DFT-PBEsol run on Mg_6 cluster on uncovered β-Si3N4(0001), lowest form found, unreacted with the surface (remark: the same calculation in r2SCAN+rVV10 missed its lab check; an atom lies within the surface; the intact adatom is only metastable; the surface is metastable, as it has a lower form; the flat form isn't level) finished: binding energy of one atom to the rest of the adsorbed cluster, relative to an isolated adatom (positive if bound) = -0.74 eV
DFT-PBEsol run on a 6-atom Fe cluster on α-cristobalite SiO2(101) with 4.9 F per nm², lowest form found, unreacted with the surface (remark: the same calculation in r2SCAN+rVV10 missed its lab check; rests on an intact structure that is metastable against reacting with the surface) finished: binding energy of one atom to the rest of the adsorbed cluster, relative to an isolated adatom (positive if bound) = 3.88 eV, ΔE of fission into supported clusters of size 4 and 2 = 4.20 eV, ΔE of fission into supported clusters of size 3 and 3 = 4.66 eV